Calculations on free-standing h-BN monolayer with an Sc adatom with dielectric-dependent range-separated hybrid r2SCAN (remark: the electrons may not be bound; the conduction band edge is a weakly bound state; such values missed their lab check) yield a transition level below conduction band (0/-1) of 1.03 eV. Calculations on the dissociation of adsorbed SiSiSi into adsorbed Si<sub>2</sub> and Si on Mo(110) with rev-vdW-DF2 (remark: this method missed its lab check; no saddle, as the path falls straight to the products) yield an energy of the proposed path's top above the adsorbed reactant of 0.53 eV. With ωB97M-V//ωB97X-D3(BJ), we obtain for the gas-phase dissociation Ni(acac)⁻ → Ni + acac⁻ (acac: acetylacetonato) (remark: not checked against measurements) a dissociation energy at 0 K of 1.55 eV. With r2SCAN with a full core hole, we obtain for an O atom (neighbours Ga at 1.80 Å (which has 4 O), Zn at 1.93 Å (5 O), In at 2.10 Å (6 O)) in amorphous InGaZnO<sub>4</sub> generated with a cooling rate of 270 K/ps (defect-free, quenched sample 2, 1 eV broadening, energy scale calibrated to ZnO's measured peak) (remark: such values missed their lab check; a learned potential made the glass) an onset of the O K-edge absorption (where the cross-section reaches 0.25 Mb) of 531.93 eV, a centroid of the O K-edge absorption (over 528 to 548 eV) of 538.67 eV, a peak energy of the O K-edge absorption (1st of 2 peaks) of 536.6 eV and a peak energy of the O K-edge absorption (2nd of 2 peaks) of 541.9 eV. With r2SCAN+rVV10, we obtain for one CO molecule in organosilicate glass (SiCOH) with two methyl groups to three Si (modelled as Si27C18O45H54) (at one cell's bottleneck, centred 1.38 Å from the nearest atom of the undisturbed glass, closest contact O to H 2.39 Å, at the transition state) (remark: the glass is a bond-switching model; one of the path's saddles is unconfirmed, so the barrier may be too low) a Bader charge of the molecule of -0.01 e, a bond length in the molecule of 1.136 Å, a largest displacement of an atom of the glass of 1.44 Å and a strain energy of the glass of 0.29 eV. With ωB97M-V/SMD//B3LYP-D4, we obtain for aqueous-phase scission of the molybdenum–oxygen bond in MoO<sub>2</sub>(OH)-OMoO<sub>2</sub>OH (a molecular model for MoO<sub>3</sub>) by H<sub>2</sub>O<sub>2</sub> (whose oxygen–oxygen bond stays intact) (3 further explicit waters, etchant at 1 mol/L, a path on which the metal first binds the new group) (remark: this method missed its lab check; includes the metal's uptake of water; the metal may hold too few waters; forms with a further bridge, which can be much lower, were left out) an electronic energy of the reactant complex relative to the separated reactants of -65.2 kJ/mol, an electronic energy of the first intermediate relative to the separated reactants (with the bond whole and a new group other than water on the metal) of -51.6 kJ/mol, an electronic energy of the second transition state relative to the separated reactants (H transfer) of -40.8 kJ/mol, an electronic energy of the second intermediate relative to the separated reactants (with the bond whole and a new group other than water on the metal) of -45.4 kJ/mol, an electronic energy of the third transition state relative to the separated reactants (Mo-O breaks) of -18.7 kJ/mol and an electronic energy of the product complex relative to the separated reactants of -39.5 kJ/mol. With DFT-HSE06, we obtain for wurtzite GaN co-doped with Mg (25% of cation sites) and Nb (12.5% of cation sites) (stress-free, one quasi-random Ga30Mg12Nb6N48 cell) (remark: this method missed its lab check) a calculated band gap (counting any defect levels) of 2.50 eV. With HSE06-D3(BJ)//r2SCAN+rVV10, we obtain for the reaction Hf* + 4 Cl* + 2 pyridine(g) → Hf vacancy + HfCl4(py)2(g) (py = pyridine) at a top Hf atom (originally bonded to 4 O and 3 Cl) on chlorinated monoclinic HfO2(-111), with 9.2 Cl per nm² (1.31 nm² cell) (remark: not checked against measurements; includes the strain of a crowded layer; may include a rearrangement of the surface) an overall reaction energy per atom removed of -0.19 eV. Calculations on Ir (single atom) / free-standing pristine 1L 1T-PtS<sub>2</sub> with rev-vdW-DF2 on r2SCAN+rVV10 geometries (remark: the same calculation in r2SCAN+rVV10 missed its lab check) yield a binding energy (at its deepest site, against the free atom, positive if bound) of 4.92 eV and an energy relative to the free atom (at the transition state for passing through) of -1.92 eV. Calculations on the gas-phase dissociation Mo(CO)2(CNMe) → Mo(CO)(CNMe) + CO (CNMe: methyl isocyanide) with CCSD(T)//ωB97X-D3(BJ) (remark: not checked against measurements; some of this molecule's thresholds have a large triples correction; a ground state's spin is unsure) yield a bond dissociation energy at 0 K of 2.50 eV. With PBEsol on HSE06 geometries, we obtain for a Fe<sub>i</sub> center in sapphire (alumina) (charge +1, spin 3/2, about Ci symmetry, nucleus: Al with 6 O at 1.84 to 2.03 Å and 1 Fe at 2.19 Å, 2.19 Å from the atom with the most spin, mean of 2 alike) (remark: the isotropic part lacks core polarization) an isotropic ²⁷Al hyperfine coupling a of -22.6 MHz and an axial ²⁷Al hyperfine coupling b (A∥ = a + 2b) of 0.89 MHz. With DFT-r2SCAN, we obtain for an O atom (bonded to 2 In and 2 Zn; 3.39 Å from the defect) at interstitial H (charge +1; as a hydroxyl; nearest metals Zn at 2.5 Å, Zn at 2.6 Å, Zn at 2.6 Å, Zn at 2.9 Å and Zn at 3.0 Å) in amorphous In-Ga-Zn-O (In:Ga:Zn = 1:1:2) (remark: not checked against measurements; a learned potential made the glass; includes a lasting rearrangement of the glass; without the cell's charged background, about 0.2 eV higher per unit of positive charge; with the core hole its sign may differ) an initial-state O 1s binding-energy shift (relative to its element's mean in the defect-free film) of 0.29 eV and an initial-state O 1s binding-energy shift (relative to the same atom without the defect) of 0.18 eV. Calculations on a Cl atom (in Cl3MoO; bonded to Mo, and to Al of the surface; one of 3 alike) of the adsorbed product of the step MoOCl4 → MoOCl3* + Cl* on clean Al(111) (coverage 0.91 per nm²) with RPBE ΔSCF on r2SCAN+rVV10 geometries (remark: not checked against measurements; the product may have lower forms) yield a core-level Cl 2p3/2 binding-energy shift (relative to Cl bonded to Mo in gaseous MoOCl4, after adding the adsorbate-free surface's work function) of -2.80 eV. Calculations on a C<sub>Zn</sub> center in wurtzite zinc oxide (charge +2, C relaxed off the site, no free-carrier scattering, 1e20 defects/cm³, averaged over directions) with PBEsol (partly with r2SCAN force constants) + T-matrix and Boltzmann transport (remark: the same calculation in r2SCAN missed its lab check on dopants that give free carriers; the defect's scattering is probably a little low; rough, as an atom is too loosely held to be harmonic) yield a lattice thermal conductivity at 300 K (with only the defect's force-constant change) of 15.3 W/(m K). With DFT-r2SCAN, we obtain for a Rh<sub>Ge</sub> center in diamond-cubic germanium (at the measured lattice, charge -1) a Bader charge of Ge (one atom 2.3 Å from the defect's centre, the lower in value of 2 sorts there) of 0.10 e, a Bader charge of Ge (mean over 2 atoms 2.3 Å from the defect's centre, the higher in value of 2 sorts there) of 0.22 e, a Bader charge of Ge (one atom 2.4 Å from the defect's centre) of 0.03 e, a Bader charge of Ge (mean over 4 atoms 3.8 Å from the defect's centre) of -0.01 e, a Bader charge of Ge (mean over 2 atoms 3.9 Å from the defect's centre) of -0.01 e and a Bader charge of Ge (mean over 4 atoms 4.1 Å from the defect's centre) of -0.01 e. Calculations on the band of the scissor of NH2 bonded to Hf and N (one mode per cell) at the reacting site after the step O-HfCl3* + N2H4 → O-HfCl2(NHNH2)* + HCl (earlier: HfCl4 binds at O-H and loses Cl as HCl) on α-cristobalite SiO2(101) with 4.9 single silanols per nm² (1.6 nm² cell) with DFT-PBEsol (remark: not checked against measurements; the product may have lower forms) yield an infrared intensity (per cell, field normal to the surface) of 7.2 km/mol. Calculations on an O atom (bonded to 4 In at 2.14 to 2.28 Å) (the higher in coupling of 2 such) in amorphous-phase In<sub>2</sub>O<sub>3</sub> (defect-free, quenched sample 3) with DFT-r2SCAN (remark: such values missed their lab check; a learned potential made the glass; the sign means little, as η is near 1) yield a quadrupole coupling C_Q of ¹⁷O of 1.90 MHz and a field-gradient asymmetry η of 0.93. Calculations on ScI<sub>3</sub>* + AlH<sub>2</sub>* -> AlH<sub>2</sub>I* + ScI<sub>2</sub>* on Al/Sc-terminated Al<sub>3</sub>Sc (111) with harmonic transition-state theory on RPBE//rev-vdW-DF2 yield a log10 of the forward rate constant in s⁻¹ (200 °C, per site at unit coverages) of -0.8, a log10 of the forward rate constant in s⁻¹ (300 °C, per site at unit coverages) of 1.5, a log10 of the forward rate constant in s⁻¹ (400 °C, per site at unit coverages) of 3.1 and a log10 of the backward rate constant in s⁻¹ (300 °C, per site at unit coverages) of 9.9. Calculations on the Hf_Al point defect in the uppermost plane of the Al-terminated (110) facet of γ-TiAl (indices of the four-atom cell) with rev-vdW-DF2 yield a height of Hf above the clean surface's top atoms of 0.23 Å, a displacement of Hf from the lattice site of 0.23 Å, a distance from Hf to the nearest Al of 2.87 Å, a distance from Hf to the nearest Ti of 2.87 Å, a Bader charge of Hf of 0.14 e and a largest displacement of a host atom of 0.08 Å. Calculations on the band of the bend of SiH bonded to two C and Si (the higher in wavenumber of 2 such; one mode per cell) at the reacting site after the step CH3(g) + H* → CH4(g) (at a surface Si atom) on H-covered 3C-SiC(001)-2×1 (1.5 nm² cell) with r2SCAN+rVV10 (remark: not checked against measurements; the product may have lower forms; less sure, as it couples to atoms that were held) yield an infrared intensity (per cell, field normal to the surface) of 0.1 km/mol. Calculations on the isolated neutral C–Cs diatomic system (lowest electronic state found, relative to the separate atoms) with scalar-relativistic r2SCAN (remark: not checked against measurements) yield an interaction energy (1 Å apart) of 69.43 eV, an interaction energy (1.1 Å apart) of 44.43 eV, an interaction energy (1.2 Å apart) of 28.05 eV, an interaction energy (1.3 Å apart) of 17.51 eV, an interaction energy (1.4 Å apart) of 10.79 eV and an interaction energy (1.5 Å apart) of 6.495 eV. With HSE06-D3(BJ)//r2SCAN+rVV10, we obtain for the etch step (*Ge)2SiCl2 + Cl(g) → (*Ge)SiCl3 + *Ge• (Cl• breaking the Si-Ge back bond, from the Si side; once the site has reacted with 1 Cl2; Ge in place of two of the site's Si neighbours) on silicon (100)-(2×1) with a single chlorine on each dimer atom (1.18 nm² cell) (remark: this method missed its lab check on barriers; includes the strain of a crowded layer; semilocal DFT tends to lower or remove radicals' barriers; the path was followed in a higher electronic state; the saddle may be that of another motion) an activation barrier (from the adsorbed state) of 0.05 eV and a reverse barrier of 2.43 eV. With ωB97M-V//ωB97X-D3(BJ), we obtain for the gas-phase silylation Ru(Me-amd)2(CO)2 + SiH4 → Ru(Me-amd)(SiH3)(CO)2 + HMe-amd (HMe-amd: N,N'-dimethylacetamidine, Me-amd: N,N'-dimethylacetamidinate) a Eckart tunneling factor at the highest transition state (100 °C) of 1, a Eckart tunneling factor at the highest transition state (200 °C) of 1, a Eckart tunneling factor at the highest transition state (300 °C) of 1 and a Eckart tunneling factor at the highest transition state (400 °C) of 1. Calculations on heavily doped InAs (F-43m) with 3.7% substitution of As by C ([C] = 6.6×10²⁰ cm⁻³) (periodic array of neutral dopants, at the undoped r2SCAN+rVV10 lattice, no spin-orbit coupling) with HSE06 on r2SCAN geometries (remark: not checked against measurements) yield a Fermi level below the valence band edge of 0.205 eV and a Fermi level below the conduction band edge of 0.469 eV. Calculations on the gas-phase reaction Al(N(CH3)2)2(MeCp) → AlH(N(CH3)2)(MeCp) + CH3NCH2 with optB88-vdW//PBE0-D3(BJ) (remark: the same calculation in ωB97M-V missed its lab check on main-group barriers) yield an activation enthalpy at 298 K (one step) of 145.5 kJ/mol. With B2GP-PLYP-D3(BJ)//ωB97X-D3(BJ), we obtain for the dissociative attachment process e + AsOI → I⁻ + AsO in the gas phase (remark: not checked against measurements) a thermochemical threshold energy at 0 K of -0.75 eV. Calculations on the gas-phase dissociative electron attachment e⁻ + SiMe2(NHSiMe3) → SiMe(NHSiMe3) + CH3⁻ with PBE0-D3(BJ)//ωB97X-D3(BJ) (remark: not checked against measurements) yield a thermochemical threshold energy at 0 K of 2.35 eV. With rev-vdW-DF2, we obtain for the reaction AlFI2* → AlFI* + I* on Al-terminated Al3Ti(110) a Al-I distance in the transition state (breaking bond) of 3.38 Å, a magnitude of the transition state's imaginary frequency (rigid slab) of 23 cm-1, a net Bader charge on the adsorbate in the transition state of -1.33 e and a zero-point correction to the forward barrier of -0.01 eV. Calculations on isolated carbon adatom on an unsupported 2H-MoTe<sub>2</sub> monolayer with r2SCAN+rVV10 (remark: the same atoms are lower as another defect; such values missed their lab check) yield a transition level above valence band (+2/+1) of -0.22 eV, a transition level below conduction band (+2/+1) of 1.40 eV, a transition level relative to the vacuum level (+2/+1) of -5.30 eV, a transition level above valence band (+1/0) of 0.40 eV, a transition level below conduction band (+1/0) of 0.77 eV and a transition level relative to the vacuum level (+1/0) of -4.67 eV. With DFT-r2SCAN, we obtain for tetragonal (P42/nmc) Hf0.25Zr0.75O2 with Ce on 3.12% of the cation sites (stress-free, one quasi-random Zr24Hf7CeO64 cell) a shortest edge of the pseudocubic cell of 5.096 Å, a middle edge of the pseudocubic cell of 5.097 Å and a longest edge of the pseudocubic cell of 5.230 Å. With r2SCAN+rVV10, we obtain for a periodic stack of TiO<sub>2</sub> and ZrO<sub>2</sub> (100) layers sharing one rutile lattice (1 and 1 cation planes in turn, stress-free, space group Cmc21, the ideal rutile cell's axes) (remark: not checked against measurements) a lattice constant a of 4.718 Å, a lattice constant b of 4.718 Å, a lattice constant c of 3.155 Å, a volume per formula unit of 35.10 Å³ and a largest deviation of a cell angle from 90° of 1.6 degrees. Calculations on the formation of CHC* and adsorbed atomic carbon from CCHC* on ruthenium (0001) precovered with O at an areal density of 3.9 at./nm² (1.02 nm² cell) with optB88-vdW//rev-vdW-DF2 (remark: not checked against measurements) yield a reaction energy (each species adsorbed separately) of 0.53 eV.